PtCoO$_{2}$ (R-3m, no. 166), Cd atom occupying a Co lattice site, substituted fraction x = 1/7; r2SCAN; ΔE$_{sub}$: 2.77 eV
Ti$_{6}$Ga$_{2}$N (P4/mmm, no. 123), Si atom occupying a Ga lattice site, substituted fraction x = 1/8; LDA (remark: doubtful: it includes the strain energy of another functional's geometry); ΔE$_{sub}$: -0.31 eV
keatite (SiO$_{2}$) (P4$_{3}$2$_{1}$2, no. 96), As atom occupying a Si lattice site (site 1 of 2), substituted fraction x = 1/12; SCAN (remark: doubtful: it includes the strain energy of another functional's geometry); ΔE$_{sub}$: 6.94 eV
Ta$_{3}$NbMoS$_{10}$ (Cm, no. 8), Se atom occupying a S lattice site (site 7 of 10), substituted fraction x = 1/30; optB86b-vdW (remark: doubtful: it includes the strain energy of another functional's geometry); ΔE$_{sub}$: 0.63 eV
YbAgBi (P63mc), As substituting for Bi, 1 in 12; PBEsol; ΔE$_{sub}$: -0.39 eV
Ga$_{4}$SnSb$_{2}$Te (I-42m, no. 121), Cl atom occupying a Te lattice site, substituted fraction x = 1/4; MACE-MPA-0 (machine-learned potential); ΔE$_{sub}$: -0.08 eV
In2NP (P3m1), Si substituting for In (site 2 of 6), 1 in 18; N12 (remark: doubtful: it includes the strain energy of another functional's geometry); ΔE$_{sub}$: -1.51 eV
InSiTe3 (P-31m), Cd substituting for Si, 1 in 6; LDA (remark: doubtful: it includes the strain energy of another functional's geometry); ΔE$_{sub}$: 1.23 eV
K2HgGeI6 (R3), Cl substituting for I (next to 1 Ge), 1 in 24; HSE06; ΔE$_{sub}$: -0.71 eV
Cu3Au-type PtCu$_{3}$, Li atom occupying a Pt lattice site, substituted fraction x = 1/8; r2SCAN; ΔE$_{sub}$: 0.41 eV
ScTaGa (P4/nmm, no. 129), Si atom occupying a Ga lattice site, substituted fraction x = 1/8; LDA (remark: doubtful: it includes the strain energy of another functional's geometry); ΔE$_{sub}$: -0.71 eV
La$_{2}$Ag$_{2}$Al$_{3}$ (C2/m, no. 12), Ga atom occupying an Al lattice site (5-fold site), substituted fraction x = 1/12; PBEsol; ΔE$_{sub}$: -0.25 eV
MgLa3Al2 (P4/mmm), Ga substituting for Al, 1 in 8; PBEsol; ΔE$_{sub}$: -0.42 eV
eta-Fe$_{5}$Si$_{3}$, Ti atom occupying a Fe lattice site (15-fold site), substituted fraction x = 1/20; SevenNet-0 (machine-learned potential); ΔE$_{sub}$: -1.64 eV
alpha-SnO (P4/nmm, no. 129), C atom occupying an O lattice site, substituted fraction x = 1/16; r²SCAN+rVV10; ΔE$_{sub}$: 6.18 eV
Ge (P-3m1, no. 164), substitutional Pd, substituted fraction x = 1/36; MACE-MPA-0 (machine-learned potential); ΔE$_{sub}$: 0.32 eV
ordered In$_{0.2}$Ga$_{0.2}$Al$_{0.6}$Sb (P1, no. 1), Zn atom occupying an Al lattice site (site 3 of 3), substituted fraction x = 1/9; PBEsol (remark: doubtful); ΔE$_{sub}$: 0.40 eV
BaSi$_{2}$ (P6/mmm, no. 191), Cs atom occupying a Ba lattice site, substituted fraction x = 1/12; r2SCAN; ΔE$_{sub}$: 1.91 eV
MgSc$_{2}$Au (P4/mmm, no. 123), Mn atom occupying a Mg lattice site, substituted fraction x = 1/8; r2SCAN; ΔE$_{sub}$: 0.59 eV
Fe$_{4}$CoGa (P4/mmm, no. 123), Sn atom occupying a Ga lattice site, substituted fraction x = 1/4; BLYP (remark: doubtful: it includes the strain energy of another functional's geometry); ΔE$_{sub}$: 1.24 eV
MnGaGe (P4/nmm), Re substituting for Ga, 1 in 8; r²SCAN+rVV10 (remark: doubtful: it includes the strain energy of another functional's geometry); ΔE$_{sub}$: 0.97 eV
Y$_{4}$Bi$_{3}$ (I-43d, no. 220), Sn atom occupying a Bi lattice site, substituted fraction x = 1/12; HSE06; ΔE$_{sub}$: 0.04 eV
ordered Ge$_{0.6}$Si$_{0.4}$ (I-4m2, no. 119), Bi atom occupying a Si lattice site (site 1 of 2), substituted fraction x = 1/20; MACE-MPA-0 (machine-learned potential); ΔE$_{sub}$: 0.96 eV
MgW$_{2}$O$_{6}$ (Pmn2$_{1}$, no. 31), Ca atom occupying a Mg lattice site, substituted fraction x = 1/4; WC (remark: doubtful: it includes the strain energy of another functional's geometry); ΔE$_{sub}$: -1.81 eV